Simulation summary

r²SCAN gives hexagonal AuGe$_{2}$In$_{3}$La$_{3}$ (No. 189) a wavelength (dip in reflectance) of 520 nm and a reflectance (dip in reflectance) of 52 %.

r²SCAN predicts that monoclinic Hf$_{4}$InN (No. 10) has a field gradient Vzz (In) of -8.90 ×10²¹ V/m², a field gradient's asymmetry (In) of 0.84, a quadrupole coupling size (In) of 166 MHz, a highest NQR line (In) of 26.0 MHz, a field gradient Vzz (N) of -1.92 ×10²¹ V/m² and a field gradient's asymmetry (N) of 0.33.